First-principles data

Calculations on MgCd3Zn2O6 in P3m1 with MACE-MPA-0 (machine-learned potential) (remark: doubtful: the cell and its end members may not have kept one structure) yield a ΔE<sub>mix</sub> vs. P-3m1 Mg<sub>2</sub>ZnO<sub>3</sub> and P-3m1 Cd<sub>2</sub>ZnO<sub>3</sub> of 16.00 meV per atom.